Within DFT-PBE, cubic NbRu2Ir [Fm-3m] is found to have a density of states within about 0.2 eV of the Fermi level of 2.057 states/eV per atom, a mean Fermi velocity of 2.309 10⁵ m/s, a Drude plasma energy (mean over directions) of 5.931 eV and a resistivity times mean free path, ρλ (mean over directions) of 5.253 10⁻¹⁶ Ω m².
wurtzite InN [P63mc] was studied in PBEsol0, where its calculated smallest direct gap equals 1.024 eV. In the lab, it shows a band gap of 0.7 eV (approximate).
tetragonal FeF2 (iron(II) fluoride) [P42/mnm] was studied in DFT-PBEsol (remark: not the ground state), where its density of states within about 0.2 eV of the Fermi level equals 0.525 states/eV per atom, its spin polarisation near the Fermi level equals -100 % and its largest spin moment on one atom equals 3.413 μB. When FeF2 (P42/mnm) is measured, the ordered moment is 4 μB (for Fe, 23 K).
tetragonal Sn2AlTaO6 [P4/mmm] was studied in MACE-MPA-0 (machine-learned potential) (remark: without LO-TO splitting), where its highest zone-center phonon frequency equals 648 cm-1.